Q: What does DFT (r2SCAN) give for Rb3W2O8 (space group C2/m)?
A: The bulk modulus is 27 GPa.